crystal & theory & remark & E(step foot) − E(terrace) [eV] \\
\hline
a single Al adatom at an A step (with a square microfacet) of Cu(111) & RPBE & - & -0.719 \\
Rh/Rh(111), single adatom at a B-type step with alternating Rh and Co edge atoms & PBEsol & the added element's arrangement is assumed & -0.998 \\